rhombohedral PdCoOS [R3m, no. 160] by PBEsol → crystal density 7.019 g cm⁻³, mean nearest-neighbour distance 2.023 Å, a 3.024 Å, c 19.12 Å, average S-site bond length (4 nearest neighbors) 2.133 Å
pyrophanite (MnTiO3) [R-3] by PBEsol → crystal density 4.775 g cm⁻³, mean nearest-neighbour distance 1.921 Å, a 5.077 Å, c 14.09 Å, average Ti-site bond length (6 nearest neighbors) 1.985 Å; vs lab value: density 4.54 g/cm³ (pyrophanite), a = 5.155, c = 14.18 Å (pyrophanite, ilmenite type, 298 K, X-ray diffraction)
trigonal Ir2TlPb2 [P-3m1, no. 164] by PBEsol → crystal density 15.58 g cm⁻³, mean nearest-neighbour distance 2.803 Å, a 4.702 Å, c 5.585 Å, average Pb-site bond length (5 nearest neighbors) 2.860 Å
PbSiC2 [P63mc] by PBE → crystal density 7.507 g cm⁻³, mean nearest-neighbour distance 1.984 Å, a 3.416 Å, c 11.35 Å, average Pb-site bond length (4 nearest neighbors) 2.225 Å
hexagonal ordered Na0.5Li0.5Te [P63/mmc, no. 194] by PBEsol → crystal density 4.319 g cm⁻³, mean nearest-neighbour distance 2.988 Å, a 4.775 Å, c 11.11 Å, average Te-site bond length (first coordination sphere) 2.890 Å
Mn3Fe3Si2 [P-6m2] by PBEsol → crystal density 7.442 g cm⁻³, mean nearest-neighbour distance 2.467 Å, a 4.970 Å, c 4.052 Å, average Si-site bond length (12 nearest neighbors) 2.487 Å
Mn2RhCo [Fm-3m] by PBEsol → crystal density 9.185 g cm⁻³, mean nearest-neighbour distance 2.517 Å, a 5.814 Å, average Mn-site bond length (8 nearest neighbors) 2.517 Å
CsCl-type CoSi [Pm-3m] by PBEsol → crystal density 6.855 g cm⁻³, mean nearest-neighbour distance 2.392 Å, a 2.762 Å, shortest interatomic distance involving Co 2.392 Å; vs lab value: CoSi (cubic, P213): density 6.6 g/cm³
tetragonal NaO3 [I4/mcm, no. 140] by PBE → crystal density 2.305 g cm⁻³, mean nearest-neighbour distance 1.675 Å, a 8.204 Å, c 6.078 Å, average Na-site bond length (8 nearest neighbors) 2.589 Å
trigonal Ga3B3N5P [P3m1, no. 156] by r2SCAN+rVV10 → crystal density 4.830 g cm⁻³, mean nearest-neighbour distance 1.708 Å, a 2.785 Å, c 17.54 Å, average Ga-site bond length (first coordination sphere) 1.867 Å
BaCaHfTiO6 [F-43m] by PBE → crystal density 6.215 g cm⁻³, mean nearest-neighbour distance 2.167 Å, a 8.113 Å, average Ca-site bond length (12 nearest neighbors) 2.869 Å
orthorhombic ordered Sc0.25Ga0.5Al0.25N [Cmm2, no. 35] by PBE → crystal density 5.573 g cm⁻³, mean nearest-neighbour distance 2.067 Å, a 4.373 Å, unit-cell edge length b 12.87 Å, c 8.492 Å
cubic Ni3Sb [Pm-3m, no. 221] by PBE → crystal density 9.488 g cm⁻³, mean nearest-neighbour distance 2.641 Å, a 3.736 Å, average Sb-site bond length (12 nearest neighbors) 2.641 Å
cubic LuLaCrGa6 [F-43m, no. 216] by PBE → crystal density 7.427 g cm⁻³, mean nearest-neighbour distance 2.652 Å, a 8.885 Å, average Lu-site bond length (12 nearest neighbors) 3.154 Å
CuAu-ordered GaAlAs2 [P-4m2] by PBEsol → crystal density 4.486 g cm⁻³, mean nearest-neighbour distance 2.456 Å, a 4.017 Å, c 5.657 Å, average As-site bond length (4 nearest neighbors) 2.456 Å
tetragonal Hg3S2Se [I-4m2, no. 119] by PBEsol → crystal density 7.757 g cm⁻³, mean nearest-neighbour distance 2.570 Å, a 4.224 Å, c 17.87 Å, average Hg-site bond length (4 nearest neighbors) 2.585 Å
ε-FeSi-type NiSi by PBE → crystal density 6.248 g cm⁻³, mean nearest-neighbour distance 2.365 Å, a 4.518 Å, shortest interatomic distance involving Ni 2.365 Å; vs lab value: NiSi (orthorhombic, Pnma): density 5.92 g/cm³ (theoretical density)
monoclinic PdCoGeSi [Pm, no. 6] by PBEsol → crystal density 8.176 g cm⁻³, mean nearest-neighbour distance 2.332 Å, a 5.421 Å, unit-cell edge length b 3.289 Å, c 6.062 Å, angle between the a and c axes of the conventional cell 90.49 deg
monoclinic InAl2BN4 [Pm, no. 6] by PBE → crystal density 4.579 g cm⁻³, mean nearest-neighbour distance 1.764 Å, a 5.044 Å, unit-cell edge length b 3.132 Å, c 5.412 Å, angle between the a and c axes of the conventional cell 91.54 deg
trigonal ordered WS0.75Te1.25 [P3m1, no. 156] by rVV10 → crystal density 8.761 g cm⁻³, mean nearest-neighbour distance 2.615 Å, a 3.445 Å, average W-site bond length (6 nearest neighbors) 2.651 Å
V2O5 [Cmmm] by PBEsol → crystal density 3.829 g cm⁻³, mean nearest-neighbour distance 1.802 Å, a 3.608 Å, unit-cell edge length b 12.12 Å, c 3.606 Å, average V-site bond length (6 nearest neighbors) 1.864 Å; vs lab value: V2O5 (rhombic, Pmmn): density 3.357 g/cm³ (291 K)
tetragonal Sb [I41/amd, no. 141] by r²SCAN → crystal density 6.955 g cm⁻³, mean nearest-neighbour distance 3.128 Å, a 6.051 Å, c 3.176 Å, average Sb-site bond length (6 nearest neighbors) 3.144 Å; vs lab value: Sb (α, R-3m): density 6697 kg/m³ (298 K)
Ga2InPAs2 [I-4m2] by PBEsol → crystal density 5.125 g cm⁻³, mean nearest-neighbour distance 2.451 Å, a 4.037 Å, c 17.30 Å, average In-site bond length (4 nearest neighbors) 2.595 Å
C16 Zr2Ni by PBE → crystal density 7.243 g cm⁻³, mean nearest-neighbour distance 2.714 Å, a 6.503 Å, c 5.230 Å, average Ni-site bond length (10 nearest neighbors) 2.733 Å; vs lab value: density 7.234 g/cm³ (single crystal, 293 K), a = 6.483, c = 5.267 Å (CuAl2 (C16) type, 298 K)